LDA run on AuIn3Pd5 (space group #193) finished: V/N = 16.1 Å³ per atom